Computed values

triclinic ZnHgIn2F10 [#2] by PBEsol (remark: doubtful: the cell and its end members may not have kept one structure) -> energy of mixing from ZnInF5 and HgInF5 in the C2/c structure 19.57 meV/atom